Calculated properties

Task: estimate the DFT (r2SCAN) result for Al2BCa2Ru2Sr (space group P4/mmm, No. 123).
Answer: volume 23.9 Å^3/atom

Q: What does DFT (r2SCAN) give for X2-scandium oxyorthosilicate?
A: The volume is 11.7 Å^3/atom.

Task: estimate the r²SCAN+rVV10 result for Ba3O2Te (space group Cmcm, No. 63).
Answer: volume 31.2 Å^3/atom

Task: estimate the DFT (r2SCAN) result for Ga2N8SiSn2Zn3 (space group Pc, No. 7).
Answer: volume 12.1 Å^3/atom

Task: estimate the DFT (r2SCAN) result for F2NZr2 (space group P-3m1, No. 164).
Answer: volume 13.1 Å^3/atom

Q: What does hybrid DFT (HSE06) give for Ag7Al7Te32Tl2Zn16 (space group P-42m, No. 111)?
A: The volume is 30.6 Å^3/atom.

Q: What does DFT (r2SCAN) give for Ta5NbIr4Pt2Al4Sb2 (space group C222)?
A: The volume is 18.7 Å^3/atom.

Q: What does DFT (r2SCAN) give for AsLaORh (space group P4/nmm, No. 129)?
A: The volume is 18.3 Å^3/atom.